Computed values

According to r²SCAN, an In atom (bonded to 5 O; to 6 O without the defect; 2.65 Å from the defect) at interstitial H (charge +1; as a hydroxyl; nearest metals Zn at 2.3 Å, Zn at 2.5 Å, In at 2.6 Å, In at 2.8 Å and In at 2.8 Å) in a-In–Ga–Zn–O with cation ratio In:Ga:Zn = 3:1:1 (remark: such values missed their lab check, which had only other elements; a learned potential made the glass; includes a lasting rearrangement of the glass; the sign means little, as η is near 1) has a ¹¹⁵In quadrupolar coupling constant C_Q of 201 MHz and an asymmetry parameter η of the electric field gradient tensor of 0.93.

At the LAK on r2SCAN geometries level, an In atom (bonded to 5 O; to 6 O without the defect; 2.36 Å from the defect) at an O vacancy (charge +2; the missing O was bonded to 4 In; nearest metals In at 2.2 Å, In at 2.4 Å, In at 2.7 Å, In at 2.7 Å and In at 3.3 Å) in amorphous InGaO_x (In/Ga = 3/1) (remark: such values missed their lab check, which had only other elements; a learned potential made the glass; includes a lasting rearrangement of the glass) shows a ¹¹⁵In quadrupolar coupling constant C_Q of 284 MHz.

According to LAK on r2SCAN geometries, an In atom (bonded to 5 O; 2.87 Å from the defect) at interstitial H (charge -1; as H on metal; nearest metals Zn at 1.6 Å, Zn at 1.7 Å, In at 2.9 Å, In at 3.3 Å and Zn at 3.6 Å) in amorphous InZnO_x (In/Zn = 2/1) (remark: such values missed their lab check, which had only other elements; a learned potential made the glass; usually not the lowest form at this charge; includes a lasting rearrangement of the glass) has a ¹¹⁵In quadrupolar coupling constant C_Q of 229 MHz.

At the HSE06 on r2SCAN geometries level, an In atom (with a share of the trapped electrons; neighbours O at 2.08, 2.14, 2.31 and 2.39 Å; nearest metal Zn at 2.51 Å; 3.5 Å from the defect) at interstitial H (charge -1; as a hydroxyl; nearest metals Zn at 2.5 Å, In at 2.6 Å, In at 2.8 Å, Zn at 2.8 Å and In at 3.5 Å) in amorphous InZnO_x (In/Zn = 1/1) (remark: such values missed their lab check, which had only other elements; a learned potential made the glass; it may ionize in a larger cell; metals trap two of the electrons, and in HSE06 such forms are almost never as stable as charge +1; includes a lasting rearrangement of the glass) shows a ¹¹⁵In quadrupolar coupling constant C_Q of -403 MHz and an asymmetry parameter η of the electric field gradient tensor of 0.23.

According to r²SCAN, an In atom (bonded to 5 O; 3.85 Å from the defect) at an O vacancy (charge +2; the missing O was bonded to 2 In and 1 Ga; nearest metals Ga at 2.0 Å, In at 2.2 Å, In at 2.6 Å, In at 3.0 Å and Ga at 3.4 Å) in amorphous InGaO_x (In/Ga = 2/1) (remark: such values missed their lab check, which had only other elements; a learned potential made the glass) has a ¹¹⁵In quadrupolar coupling constant C_Q of -118 MHz and an asymmetry parameter η of the electric field gradient tensor of 0.73.

At the LAK on r2SCAN geometries level, an In atom (with a share of the trapped electrons; neighbours O at 2.09, 2.13, 2.16 and 2.33 Å; nearest metal In at 3.02 Å; 4.16 Å from the defect) at interstitial H (charge -1; as a hydroxyl; nearest metals Ga at 2.3 Å, In at 2.6 Å, In at 2.7 Å, Ga at 2.7 Å and Ga at 2.7 Å) in amorphous InGaO_x (In/Ga = 1/1) (remark: such values missed their lab check, which had only other elements; a learned potential made the glass; metals trap two of the electrons, and in HSE06 such forms are almost never as stable as charge +1; includes a lasting rearrangement of the glass; the sign means little, as η is near 1) shows a ¹¹⁵In quadrupolar coupling constant C_Q of -208 MHz and an asymmetry parameter η of the electric field gradient tensor of 0.97.

According to HSE06 on r2SCAN geometries, an In atom (bonded to 6 O at 2.11 to 2.63 Å) in amorphous InZnO_x (In/Zn = 1/2) (quenched sample no. 3, free of defects) (remark: such values missed their lab check, which had only other elements; a learned potential made the glass) has a ¹¹⁵In quadrupolar coupling constant C_Q of 222 MHz.

At the HSE06 on r2SCAN geometries level, an In atom (bonded to 5 O and 1 H; to 6 O without the defect; 2.04 Å from the defect) at an O vacancy holding two H (charge 0; as two H on metals; the missing O was bonded to 4 In; nearest metals In at 2.1 Å, In at 2.2 Å, In at 2.4 Å, In at 2.9 Å and In at 3.9 Å) in non-crystalline In2O3 (remark: such values missed their lab check, which had only other elements; a learned potential made the glass) shows a ¹¹⁵In quadrupolar coupling constant C_Q of -229 MHz.